First-principles data

formula, space group, system, theory, remark, strain normal to the (0001) plane [%]
ordered GaSe0.75S0.25, "P3m1, No. 156", -2% (0001) biaxial strain, PBE+D3(BJ), -, 1.239
wurtzite zinc(II) selenide, "P6_3mc, No. 186", +3% (0001) biaxial strain, DFT-PBEsol, -, -1.777
FePO3, "R3m, No. 160", -1% (0001) biaxial strain, DFT-PBEsol, -, 1.089
ordered Si0.5Sn0.5, "P3m1, No. 156", -1.5% (0001) biaxial strain, DFT-PBE, -, 0.855
MnNiP, "P-62m, No. 189", +0.8% (0001) biaxial strain, DFT-PBE, -, -0.855
HfTi2W3N6, P3m1, +2% biaxial strain in the (0001) plane, DFT-r2SCAN, -, -1.138
2H-copper gallium oxide, "P6_3/mmc, No. 194", -1.5% (0001) biaxial strain, DFT-PBE, -, 0.617
chromium diselenide, "P-3m1, No. 164", -1.5% (0001) biaxial strain, rev-vdW-DF2, -, 1.650
Si5Ge4Sn, R3m, -1.6% biaxial strain in the (0001) plane, DFT-PBE, -, 0.721
Mg2Pt2TlHgSi2, P3m1, +0.8% biaxial strain in the (0001) plane, DFT-PBE, -, -0.611
Tl2MnCoBr6, "P-3m1, No. 164", +2.25% (0001) biaxial strain, DFT-PBE, -, -0.090
Ru2Cu3, "R-3m, No. 166", -1.5% (0001) biaxial strain, DFT-PBEsol, -, 1.054
ordered In0.5Ga0.5S0.5Se0.5, "P-6m2, No. 187", -1% (0001) biaxial strain, PBE+D3(BJ), -, 0.620
Mg4TeSe3, R3m, -3% biaxial strain in the (0001) plane, DFT-PBE, -, 2.288
Zn8S7Se, P3m1, +1.5% biaxial strain in the (0001) plane, DFT-PBE, -, -0.874
Fe3SnSi, "R3m, No. 160", -1% (0001) biaxial strain, DFT-PBE, -, 0.491
silicon dioxide, "P6_422, No. 181", -1.6% (0001) biaxial strain, DFT-PBEsol, -, 1.892
TiSnS4, "P-3m1, No. 164", +0.8% (0001) biaxial strain, PBE+D3(BJ), -, -0.520
hexagonal perovskite rubidium nickel chloride, -, -3% (0001) biaxial strain, DFT-PBEsol, -, 1.034
β-indium monoselenide, -, +0.5% (0001) biaxial strain, PBE+D3(BJ), -, -0.340
hexagonal MnNiGe, -, -2% (0001) biaxial strain, DFT-PBE, -, 1.119
Ti5C2N3, "R-3m, No. 166", +1% (0001) biaxial strain, DFT-PBEsol, -, -0.549
MoSnSi, P3212, -2% biaxial strain in the (0001) plane, DFT-PBEsol, -, 1.333
ordered ScIn0.5Al0.5O3, "R3, No. 146", +1% (0001) biaxial strain, DFT-PBE, -, -0.804
YbMg2Sb2, "P-3m1, No. 164", +1.5% (0001) biaxial strain, DFT-PBEsol, -, -0.953
In3P2Sb, P3m1, -2% biaxial strain in the (0001) plane, DFT-PBEsol, -, 1.249
InScO3, "P6_3/mmc, No. 194", -1% (0001) biaxial strain, DFT-PBEsol, -, 0.728
VMo3N4, "P-3m1, No. 164", +2% (0001) biaxial strain, DFT-r2SCAN, -, -1.104
RbC8, P6/mmm, +3% biaxial strain in the (0001) plane, DFT-PBE, doubtful, -2.854
ordered In0.25Ga0.75Se0.75S0.25, "P3m1, No. 156", -1% (0001) biaxial strain, PBE+D3(BJ), -, 0.644
Si2GeC, P63mc, +3% biaxial strain in the (0001) plane, DFT-PBE, -, -1.031
ordered MoReS3.5Se0.5, "P3m1, No. 156", +1.5% (0001) biaxial strain, PBE+D3(BJ), -, -0.875